Simulation summary

crystal; symmetry; theory; result
CsLi2BiI6; R-3; r2SCAN+rVV10 shifted to the HSE06 gap; "ordinary refractive index at 589 nm 2.23; index of refraction along c at a wavelength of 589 nm 2.14"
ordered Rb0.5Li0.5BBr4; R-3; r2SCAN+rVV10 shifted to the HSE06 gap; "ordinary refractive index at 589 nm 1.87; index of refraction along c at a wavelength of 589 nm 1.86"
C8H18Cd2Cl4N2O6; P21/c; r2SCAN+rVV10 shifted to the HSE06 gap; "n (E ∥ b, λ = 589 nm) 1.67; index of refraction at 589 nm along a principal axis tilted 6° from a 1.67; refractive index approximately perpendicular to (001) at a wavelength of 589 nm 1.73"
KCaZnF6; Imma; r2SCAN shifted to the HSE06 gap; "na(589 nm) 2.88; n (E ∥ b, λ = 589 nm) 1.52; index of refraction along c at a wavelength of 589 nm 3.19"
LiTlNpF6; P-31c; r2SCAN shifted to the HSE06 gap; "ordinary refractive index at 589 nm 1.55; index of refraction along c at a wavelength of 589 nm 1.54"
NaAgCl2; R-3m; r2SCAN shifted to the HSE06 gap; "ordinary refractive index at 589 nm 1.82; index of refraction along c at a wavelength of 589 nm 1.81"
Sr(SH)Br; P63mc; r2SCAN+rVV10 shifted to the HSE06 gap; "ordinary refractive index at 589 nm 1.84; index of refraction along c at a wavelength of 589 nm 1.81"
Tb2Co(SO4)2(TeO3)2; P-1; r2SCAN+U shifted to the HSE06 gap; "589 nm refractive index for polarization 30° off the c-axis 1.79; refractive index at 589 nm in a direction 55° from the b axis 1.86; index of refraction at 589 nm along a principal axis tilted 23° from a 1.88"
Sr2CaPbSe4; P2/m; r2SCAN+rVV10 shifted to the HSE06 gap; "na(589 nm) 2.64; RI (λ = 589 nm, ⊥ ab plane) 2.68; n (E ∥ b, λ = 589 nm) 2.69"
ZrTiSnO6; P42nm; r2SCAN shifted to the HSE06 gap; "ordinary refractive index at 589 nm 2.15; index of refraction along c at a wavelength of 589 nm 2.27"
TlPb4Sb3O13; R3m; r2SCAN shifted to the HSE06 gap; "ordinary refractive index at 589 nm 2.33; index of refraction along c at a wavelength of 589 nm 2.32"
LiMn(CO3)2; P-1; r2SCAN+U shifted to the HSE06 gap; "589 nm refractive index for polarization 42° off the c-axis 1.65; refractive index at 589 nm in a direction 55° from the b axis 1.98; index of refraction at 589 nm along a principal axis tilted 21° from a 2.14"